Calculated properties

methylated amorphous SiO2 (a model of SiOCH), with 2.8 Si-CH3 and 1.4 OH per nm², reaction BuSH → SBu* + H* (by S-H scission, opening one of the surface's Si-O bonds; BuSH = butanethiol), 1.45 nm² cell, gas at 10 Pa
functional: transition-state theory on r2SCAN+rVV10
remark: this method missed its lab check on sticking probabilities; one patch of a glass that a learned potential made; the product can fall back, so it assumes a further step that takes 1 s; the slab may have a lower form
log10 of the net rate per site in s⁻¹, ignoring competing reactions (150 °C): -10.9
log10 of the net rate per site in s⁻¹, ignoring competing reactions (250 °C): -11.4
log10 of the net rate per site in s⁻¹, ignoring competing reactions (350 °C): -11.8
log10 of the net rate per site in s⁻¹, ignoring competing reactions (450 °C): -12.1